DFT results

Calculations on substitutional nitrogen on the oxygen site (N_O) in Li6HoB3O9 [No. 14] (4e site (0.35, 0.69, 0.16)) with r2SCAN with HSE06 band edges yield a FWHM at room temperature of the luminescence from electron capture by a centre of charge 0 of 0.86 eV.